Computed values

[HSE06+D3] tellurium tetrafluoride (space group P2_12_12_1, #19): magnetic moment = 0.00 μ_B/atom
[r²SCAN] zirconium nitride Zr2N (space group P4_2/mnm, #136): formation energy per atom = -1.38 eV per atom
[r²SCANh] silver magnesium aluminum telluride AgMg2AlTe4 (space group I-42m, #121): magnetic moment = 0.00 μ_B/atom
[r²SCAN] intermetallic AcFe4Al8 (space group I4/mmm, #139): maximum local moment m_max = 2.30 μB, saturation magnetisation μ_0M_s = 0.00 T, spin polarization ratio at the Fermi energy (absolute value) = 0.00 %, magnetic energy difference ΔE = E_other − EFM (lowest-energy other order) = -14 meV per magnetic atom